CuPO3F (P-1) was studied in r²SCAN+U+rVV10, where its theoretical direct band gap equals 2.28 eV. Within DFT-r2SCAN, orthorhombic ZrPdSb (#62) is found to have a shear elastic modulus of 35 GPa and a Young's modulus of 97 GPa. Within DFT-r2SCAN, the (100) facet of orthorhombic Ag₄Te₅S (#59) is found to have a vacuum work function of 5.10 eV. ScAsTe (Pnma) was studied in Boltzmann equation in r²SCAN, where its wave-like tunneling fraction of the lattice thermal conductivity at 300 K from the Boltzmann transport equation with r2SCAN equals 3.61 %, its r2SCAN anisotropy ratio (max/min) of the lattice thermal conductivity κ_L at 300 K equals 1.7, its smallest principal value of the lattice thermal conductivity tensor at 300 K calculated with the r²SCAN functional equals 3.39 W/m-K, its mean fractional phonon linewidth ⟨Γ/ω⟩ at T = 300 K from r²SCAN equals 1.1 % and its directionally averaged lattice thermal conductivity κ_L at 300 K from the r2SCAN phonon BTE equals 4.50 W/m-K. Within DFT-HSE06, cubic Sr₂Ge (distrontium germanide) (#225) is found to have an E_f of -0.57 eV/atom. Within r²SCAN, for the best-conducting or the mean polarisation, A15 Mo₃Sn (#223) (remark: above a zero of ε1 at 1.19 eV that is too damped to count) is found to have a lowest plasmon excitation energy (polarization-averaged or polarized along the best-conducting direction) of 21.16 eV. monoclinic Na₂ZnSiO₄ (sodium zinc orthosilicate) (#7) (temperature: 600, bands: hse06, carriers: electrons, doping: 19) was studied in phonons at Γ and the response to a field (r²SCAN), where its static dielectric constant used in AMSET equals 5.8 and its ħω_po equals 61 meV. monoclinic La₂AgP₂O (#12) was studied in DFT-HSE06, where its magnetic moment equals 0.00 μB per atom. rhombohedral TiMo₄ (#166) was studied in DFT-r2SCAN, where its electrical resistivity of a square nanowire 8 nm wide at 300 K (r2SCAN, with any SOC correction) equals 17.3 μΩ cm, its Drude momentum relaxation time of electrons at 300 K in r2SCAN, with any spin-orbit coupling correction included equals 19.7 fs, its phonon contribution to the resistivity at 77 K from Ziman's formula with the r2SCAN functional and any spin-orbit coupling (SOC) correction equals 0.79 μΩ cm, its ω_p (r2SCAN + SOC correction, if any) equals 5.73 eV, its r2SCAN phonon-limited temperature coefficient of resistivity α at 300 K with any correction for spin-orbit coupling equals 0.386 % per K and its ratio of worst-direction to best-direction resistivity in r2SCAN, after any SOC correction equals 1.50. Within DFT-r2SCAN, hexagonal AuSb (#194) is found to have an E_f of 0.02 eV/atom. antiperovskite Ti₃TlC was studied in DFT-r2SCAN, where its volumetric mass density equals 7.83 g/cc, its energy relative to the most stable decomposition products equals 15 meV per atom, its atomization energy per atom equals 5.28 eV/atom and its total density of states (TDOS) at E_F equals 0.58 per eV per atom. tetragonal LaZn₂PN₄ (#121) was studied in r²SCAN+rVV10, where its shear elastic modulus equals 82 GPa and its Young's modulus equals 213 GPa.